Computed values

compound; symmetry; system; functional; result
Ag4TeF2; I4/mmm; -; r2SCAN+rVV10; theoretical band gap Eg 1.69 eV
RbNaMnH6; F-43m; -; GGA-PBEsol; atomic volume 14.0 Å3/atom
Mg2ZnO3; I4/mmm; biaxial ε∥ = +0.5%, (100) plane; DFT-LDA; atomic volume 9.4 Å3/atom
Li4H16As3PC4O12; P1; -; HISS; theoretical Eg^dir 7.612 eV